Computed values

Task: estimate the r2SCAN meta-GGA result for ordered SnSe₀.₄Te₀.₆ [R3̄m] (+2.4% uniaxial strain along [0001], other dimensions held).
Answer: average nearest-neighbor distance 3.124 Å, shortest Te–X distance (X in the first shell) 3.189 Å and longest Te bond length in the first coordination shell 3.197 Å

Task: estimate the DFT (PBEsol) result for BaFe2HfO6 [R32].
Answer: density of electronic states g(E) within roughly 0.2 eV on either side of the Fermi level 0.434 states/eV per atom and maximum site-projected spin moment 2.646 Bohr magnetons

Q: What does DFT (PBE) give for VMn₃O₈ (vanadium manganese oxide) [Pmmm] (+1% biaxial strain in the (010) plane)?
A: The calculated electronic band gap is 0.00 eV.

Q: What does MACE-MPA-0+D3(BJ) (machine-learned potential) give for CaBi2SnO6 [R-3] (+1.5% biaxial strain in the (0001) plane)?
A: The volume per atom is 15.5 A^3/atom.

Task: estimate the SevenNet-0 (machine-learned potential) result for LiHTaNbO₆ [R3].
Answer: enthalpy of formation -2.23 eV per atom

Task: estimate the HSEsol result for an isolated sheet of HfNI (hafnium nitride iodide) (-1% biaxial strain in its plane).
Answer: calculated electronic band gap 1.69 eV

Task: estimate the r2SCAN meta-GGA result for Pb4SSeTe2 [Pmm2] (+1.6% biaxial strain in the (010) plane).
Answer: lattice parameter a 4.510 Å, b lattice parameter 6.346 Å, c lattice constant 9.059 Å, crystal density 7.654 g/cm³, average nearest-neighbor distance 3.069 Å and shortest Se–X distance (X in the first shell) 3.022 Å

Task: estimate the DFT (PBEsol) result for ordered K₀.₅Na₀.₅BiHf₂O₆ [Pmm2].
Answer: me* 0.52 m_e

Task: estimate the DFT (PBEsol) result for a sheet of MoW2Se6.
Answer: CBM depth below vacuum 3.63 eV

Task: estimate the rev-vdW-DF2 result for HfPtS₄ (hafnium platinum sulfide) [C2/m] (on the lattice of HfZrS4).
Answer: calculated smallest direct gap 0.860 eV

Q: What does MACE-MPA-0 (machine-learned potential) give for the Co-Ni-Cu compound Co₂NiCu [R3m]?
A: The second-order elastic constant C44 is 73.40 GPa, the Poisson's ratio (Voigt–Reuss–Hill average) is 0.291, the longitudinal sound speed in the polycrystalline material is 5.763 km/s, the polycrystalline transverse sound velocity is 3.128 km/s and the elastic Debye temperature θD is 464.2 K.

Q: What does rev-vdW-DF2 give for NiZnO₄ (nickel zinc oxide) [Amm2] (on the lattice of NiCdO4)?
A: The density of electronic states g(E) within roughly 0.2 eV on either side of the Fermi level is 0.581 states/eV per atom, the spin polarization P close to the Fermi level is -14.16 % and the maximum site-projected spin moment is 0.124 Bohr magnetons.

Q: What does PBE+D3(BJ) give for α-copper indium diselenide (+2% uniaxial strain along [001], other dimensions held)?
A: The calculated electronic band gap is 0.00 eV.
When unstrained CuInSe2 (chalcopyrite, I-42d) is measured, the band gap is 1.0 eV (direct).

Q: What does DFT (PBEsol) give for ordered W₀.₆Mo₀.₄C [Cm] (+1.5% biaxial strain in the (100) plane)?
A: The density of electronic states g(E) within roughly 0.2 eV on either side of the Fermi level is 0.178 states/eV per atom, the E(ε) − E(0) is 11.49 meV per atom and the average in-plane stress (tensile positive) is 11.99 GPa.

Task: estimate the DFT (PBE) result for Ag3BO3 [R-3c] (+1.5% biaxial strain in the (0001) plane).
Answer: ε⊥ (normal to the (0001) plane) -3.557 %

Task: estimate the DFT (PBE) result for ordered SrHf₀.₅Ti₀.₅O₃ [Amm2] (remark: doubtful).
Answer: hole effective mass (harmonic mean over directions) 1.484 m_e

Task: estimate the MACE-MPA-0 (machine-learned potential) result for GeSi3O8 [C2] (-1% biaxial strain in the (001) plane).
Answer: E(ε) − E(0) 0.538 meV per atom and average in-plane stress (tensile positive) -0.547 GPa

Q: What does HSE06@PBE give for HfZrGe2O8 [I-4] (-0.8% biaxial strain in the (001) plane)?
A: The calculated electronic band gap is 5.88 eV.

Task: estimate the r2SCAN meta-GGA result for LiSrTiH₆ (lithium strontium titanium hydride) [F4̄3m].
Answer: maximum site-projected spin moment 0.763 Bohr magnetons

Task: estimate the DFT (PBE) result for the Mn-Fe-Pt-Ni compound MnFePtNi₅ [Amm2].
Answer: lattice parameter a 3.618 Å, b lattice parameter 7.272 Å, c lattice constant 7.278 Å, crystal density 10.39 g/cm³ and average nearest-neighbor distance 2.507 Å

Task: estimate the rVV10 result for Pb₂Si₃C₃Sn₂ [P3m1].
Answer: volume per atom 19.1 A^3/atom

Task: estimate the r2SCAN+rVV10 result for ZrSn₃S₃Se₅ [P3m1].
Answer: me* 0.45 m_e

Q: What does MACE-MPA-0+D3(BJ) (machine-learned potential) give for ordered Sc₂Hf₀.₅Zr₀.₅O₅ [Amm2]?
A: The lowest optical phonon frequency at Γ (imaginary shown as negative) is 102.6 cm-1.

Task: estimate the AM05 result for Na₂PF [P3] (-0.75% uniaxial strain along [0001]).
Answer: density of electronic states g(E) within roughly 0.4 eV on either side of the Fermi level 0.394 states/eV per atom

Q: What does DFT (PBE) give for K2Se [Fm-3m] (on the lattice of Rb2Se)?
A: The calculated electronic band gap is 1.84 eV.

Q: What does GLLB-SC give for ordered ZnS₀.₅Te₀.₅ [P3m1] (-2.25% uniaxial strain along [1-100])?
A: The calculated electronic band gap is 0.63 eV.
When unstrained ZnS0.5Te0.5 (alloy) is measured, the band gap is 2.36 eV.

Task: estimate the DFT (PBEsol) result for VRuSi (vanadium ruthenium silicide) [F4̄3m].
Answer: incompressibility 197 GPa

Task: estimate the GFN1-xTB (tight binding) result for InGaAlP₃ (indium gallium aluminum phosphide) [P3m1].
Answer: incompressibility 71 GPa

Task: estimate the DFT (PBE) result for ordered NiGe₀.₅Si₀.₅ [P2₁/m] (at 5 GPa).
Answer: density of electronic states g(E) within roughly 0.2 eV on either side of the Fermi level 0.275 states/eV per atom

Task: estimate the LAK result for Pt₃NiSi₄ (platinum nickel silicide) [Cmc2₁] (remark: doubtful: it includes the strain energy of another functional's geometry).
Answer: enthalpy of formation -0.53 eV per atom

Q: What does LAK give for CsSnClI₂ [Pmmm]?
A: The hole effective mass (harmonic mean over directions) is 0.415 m_e.

Task: estimate the MEAM (force field) result for the Mn-Fe-Ni compound MnFe₂Ni₉ [Cmmm] (+0.8% biaxial strain in the (001) plane).
Answer: E(ε) − E(0) 1.098 meV per atom and average in-plane stress (tensile positive) 1.925 GPa